With PBEsol ΔSCF on r2SCAN+rVV10 geometries, we obtain for a Mg atom (in C5H5MgO3; bonded to C, and to 3 O of the surface) of the adsorbed product of the step O-Mg(C5H5)* + O3 → O-Mg(C5H5O3)* (earlier: MgCp2 binds at O-H and loses Cp as CpH) on hydroxyl-terminated MgO(111) with 13.1 bridging OH groups per square nanometer (surface concentration Γ = 1.09 nm⁻²) (remark: its lab check passed, but had no case like this; the product may have lower forms) a Mg 2p3/2 chemical shift referenced to the substrate's own Mg 2p3/2 line of 0.70 eV.